First-principles data

We ran r²SCAN on MnAl [Pmma] and found that its density of electronic states at ε$_{F}$ is 0.47 per eV per atom.